{"formula": "Sr2Pb", "sg": "Pnma", "xc": "HSE06", "computed VBM–CBM gap [eV]": 0.22}
{"formula": "YNiSb", "sg": "P6_3mc", "xc": "r2SCAN", "computed VBM–CBM gap [eV]": 0.13}
{"formula": "CaAsPO6", "sg": "P-6c2", "xc": "r2SCAN", "computed VBM–CBM gap [eV]": 5.12}
{"formula": "Sr3NiO4", "sg": "Pnma", "xc": "HSE06", "computed VBM–CBM gap [eV]": 3.75}
{"formula": "LaCuZnSb2", "sg": "P3m1", "xc": "HSE06", "remark": "without spin-orbit coupling", "computed VBM–CBM gap [eV]": 0.07}
{"formula": "K6Ta3Nb3O12(BO3)4", "sg": "Pm", "xc": "HSE06", "computed VBM–CBM gap [eV]": 3.77}
{"formula": "Na2In2Mo9Se11", "sg": "C2/c", "xc": "HSE06", "computed VBM–CBM gap [eV]": 1.34}
{"formula": "TmMgAgAs2", "sg": "P3m1", "xc": "HSE06", "remark": "4f levels left out", "computed VBM–CBM gap [eV]": 1.20}
{"formula": "HoLuF6", "sg": "Fm-3m", "xc": "r2SCAN0", "remark": "4f levels left out", "computed VBM–CBM gap [eV]": 10.36}
{"formula": "Tl2ReTcS4", "sg": "R-3", "xc": "G0W0 with spin-orbit coupling", "computed VBM–CBM gap [eV]": 1.75}
{"formula": "HgBe4Te4Se", "sg": "R3m", "xc": "HSE06", "computed VBM–CBM gap [eV]": 1.97}
{"formula": "sodium lutetium fluoride (NaLuF4)", "sg": "P3", "xc": "r2SCAN", "computed VBM–CBM gap [eV]": 7.93}
{"formula": "MoTc2Ga", "sg": "Fm-3m", "xc": "PBEsol", "computed VBM–CBM gap [eV]": 0.00}
{"formula": "GaRh3S6", "sg": "P2_1", "xc": "HSE06", "computed VBM–CBM gap [eV]": 1.49}
{"formula": "Rb4Pt3S5", "sg": "P6_3/mcm", "xc": "HSE06", "computed VBM–CBM gap [eV]": 2.61}
{"formula": "Si3H4", "sg": "I-42d", "xc": "GW (G0W0@r2SCAN)", "computed VBM–CBM gap [eV]": 5.01}